Computed values

r2SCAN+rVV10 run on In4Sb3 (space group R3m) finished: ρ_calc = 6.05 g/cm³, E_hull (compound itself excluded from the hull) = 70 meV/atom, E_coh = 2.80 eV/atom, N(E_F) = 0.28 per eV per atom
diffusion Monte Carlo on cohesion (with LDA's fixed nodes) run on AlSiTe3 (space group P-31m) finished: cohesive energy E_coh from diffusion quantum Monte Carlo = 3.46 eV/atom